Simulation summary

- tetragonal Np₂Se₅ in P4₂/nmc: DFT-r2SCAN ρλ product along the least favorable axis 120 ×10⁻¹⁶ Ω m², spin polarization of the current -57 %
- tetragonal ordered Sr₀.₅Ca₂.₅Mg₂ in P4/mmm: DFT-r2SCAN ρλ product along the least favorable axis 16.4 ×10⁻¹⁶ Ω m²